Calculated properties

KNaNb2O6 (Pm); r2SCAN; shortest distance from Na to its first shell of neighbours 2.487 Å; longest distance from Na to its first shell of neighbours 3.185 Å